1. Ti(N(CH3)2)2(NH)Cl adsorbed on N/Ti-terminated TiN(100): rev-vdW-DF2 shortest Ti-N distance (adsorbate Ti, surface N) 1.95 Å, nearest-neighbor distance from adsorbate Ti to surface Ti 2.84 Å, shortest N-Ti distance (adsorbate N, surface Ti) 2.03 Å, shortest Cl-Ti distance (adsorbate Cl, surface Ti) 2.57 Å, max. Ti-N bond length (adsorbate) 2.19 Å, internal C-N bond length of the adsorbate 1.47 Å